First-principles data

| Crystal | Symmetry | System | Functional | Remark | Result |
|---|---|---|---|---|---|
| MgIrCuAl | F-43m | - | DFT (PBEsol) | doubtful: the k-mesh, or the interpolation on it, may be too coarse | near-Fermi-level density of states (DOS, window half-width ≈ 0.4 eV) 0.372 states/eV per atom |
| C2Ge2Nb3Ti | P3m1, #156 | vanadium substitutional on titanium, 1 out of 4 | r2SCAN+SOC | - | near-Fermi-level density of states (DOS, window half-width ≈ 0.4 eV) 0.443 states/eV per atom |
| V3Au2 | I4/mmm | - | vdW-DF-C09 | - | near-Fermi-level density of states (DOS, window half-width ≈ 0.4 eV) 0.799 states/eV per atom |
| Y4As3Te | Pmmm | - | SOGGA | - | near-Fermi-level density of states (DOS, window half-width ≈ 0.4 eV) 0.249 states/eV per atom |
| CrPt6Ga | P4/mmm | Cd substituting for Ga, 1 in 4 | BEEF-vdW | - | near-Fermi-level density of states (DOS, window half-width ≈ 0.4 eV) 0.956 states/eV per atom; spin polarisation in the vicinity of the Fermi level 40.30 %; M_tot per cell 10.28 μB; maximum site-projected spin moment 2.804 μB |
| Ag3Au8Ga2 | Cmmm, #65 | - | r2SCAN meta-GGA | - | near-Fermi-level density of states (DOS, window half-width ≈ 0.4 eV) 0.295 states/eV per atom |
| Mo7Ni | Im-3m | neutral Mo vacancy (next to 8 Mo), 32-atom cell | HSE06 hybrid DFT | doubtful: the average over energy may be far from the value at the Fermi level itself, and can even change the other way | near-Fermi-level density of states (DOS, window half-width ≈ 0.4 eV) 0.610 states/eV per atom |
| Se4V5 | I4/m, #87 | Y_V center (12-fold site), 1 out of 15 | r2SCAN-L | - | near-Fermi-level density of states (DOS, window half-width ≈ 0.4 eV) 0.797 states/eV per atom |
| Ti2MnTe6 | - | sheet | DFT-LDA | - | near-Fermi-level density of states (DOS, window half-width ≈ 0.4 eV) 0.554 states/eV per atom; spin polarisation in the vicinity of the Fermi level -19.23 %; maximum site-projected spin moment 2.552 μB |
| Y2RhPt5 | Pbam | neutral Pt vacancy (site 2 of 3), 32-atom cell | r2SCAN+SOC | - | near-Fermi-level density of states (DOS, window half-width ≈ 0.4 eV) 0.737 states/eV per atom |
| Cr2N4NbW4Zr | I4mm, #107 | - | DFT (PBEsol) | - | near-Fermi-level density of states (DOS, window half-width ≈ 0.4 eV) 0.351 states/eV per atom; ΔE_mix vs. P4mm NbW2CrN2 and P4mm ZrW2CrN2 -0.908 meV per atom |
| ordered Sn0.1875Si0.3125Ge0.5 | Pm, #6 | Ga_Si center (site 3 of 5), 1 out of 10 | DFT (PBEsol) | - | near-Fermi-level density of states (DOS, window half-width ≈ 0.4 eV) 0.128 states/eV per atom |
| LaMnAl3 | Pm-3m | - | WC | - | near-Fermi-level density of states (DOS, window half-width ≈ 0.4 eV) 0.384 states/eV per atom |
| CoLa6Te2 | P31m, #157 | Sr_La center (13-fold site), 1 out of 18 | DFT (PBEsol) | - | near-Fermi-level density of states (DOS, window half-width ≈ 0.4 eV) 1.033 states/eV per atom |
| AsCu3Se4 | I-42m, #121 | - | r2SCAN meta-GGA | - | near-Fermi-level density of states (DOS, window half-width ≈ 0.4 eV) 0.346 states/eV per atom |
| AuBa2Pd4Sn3 | P-4m2, #115 | neutral Vac_Sn center (4-fold site), 40 atoms/cell | OFR2 | - | near-Fermi-level density of states (DOS, window half-width ≈ 0.4 eV) 0.510 states/eV per atom |
| NbSi2TaY2 | P-4m2, #115 | neutral H_i center, 24 atoms/cell | HSE06 hybrid DFT | - | near-Fermi-level density of states (DOS, window half-width ≈ 0.4 eV) 0.548 states/eV per atom |
| Ge3Sb2Se3Te3 | P1, #1 | - | optB86b-vdW | doubtful: the average over energy may be far from the value at the Fermi level itself, and can even change the other way | near-Fermi-level density of states (DOS, window half-width ≈ 0.4 eV) 0.244 states/eV per atom |
| Ti4Co7Ge6 | Im-3m | Ta substituting for Ti, 1 in 8 | rev-vdW-DF2 | - | near-Fermi-level density of states (DOS, window half-width ≈ 0.4 eV) 0.816 states/eV per atom |
| AlCo2Ta2 | P4/mbm, #127 | Ga_Al center, 1 out of 6 | DFT (PBEsol) | - | near-Fermi-level density of states (DOS, window half-width ≈ 0.4 eV) 0.601 states/eV per atom |
| InPt4Sr | F-43m, #216 | Tl_In center, 1 out of 4 | DFT (PBEsol) | - | near-Fermi-level density of states (DOS, window half-width ≈ 0.4 eV) 0.397 states/eV per atom |
| Al3La2Zn2 | P21/m, #11 | neutral Vac_La center (12-fold site), 28 atoms/cell | DFT-LDA | - | near-Fermi-level density of states (DOS, window half-width ≈ 0.4 eV) 0.699 states/eV per atom |
| MgGa5 | R32 | - | DFT (PBEsol) | doubtful | near-Fermi-level density of states (DOS, window half-width ≈ 0.4 eV) 0.350 states/eV per atom |
| Co5MoTi6 | C2/m, #12 | - | HSE06 hybrid DFT | doubtful: the cells may be in different spin or electronic states, so their differences needn't come from the stated change | near-Fermi-level density of states (DOS, window half-width ≈ 0.4 eV) 0.627 states/eV per atom |